Calculated properties

PET-OMat-S+D3(BJ) (machine-learned potential) gives Ga₂AlP₂N (Cm) a bulk elastic modulus of 100 GPa.
PET-OMAD-S (machine-learned potential) gives rock-salt NaBr (at p = 2 GPa) a bulk elastic modulus of 31 GPa. In the lab, NaBr (rocksalt, Fm-3m) at ambient pressure shows a bulk modulus of 19.9 GPa (293 K).
PET-OMAD-S (machine-learned potential) gives TaW₇ (Im3̄m) a bulk elastic modulus of 280 GPa.
LDA gives rock-salt CaS (Fm-3m) a hole effective mass (harmonic mean over directions) of 0.446 m0.